First-principles data

According to r2SCAN+rVV10, rhombohedral CaAl$_{2}$Sb$_{2}$ (R$\bar{3}$m) has a ρ of 3.98 g/cm^3, a decomposition energy ΔE$_{d}$ (compound minus competing phases) of 48 meV atom⁻¹ and an energy of cohesion of 3.58 eV/atom.
According to HSE06, RbFeSe2 (C2/c) has a theoretical minimum direct band gap of 2.31 eV.
At the r2SCAN level, CsTa(BO3)2 (R-3m) shows a low-frequency dielectric constant of 10.
Experimentally, TiP (P63/mmc) has a density of 4.27 g/cm³ (X-ray). According to PBEsol, cubic TiP (Fm$\bar{3}$m) has a ρ of 4.37 g/cm^3 and a density of states at the Fermi energy of 0.62 per eV per atom.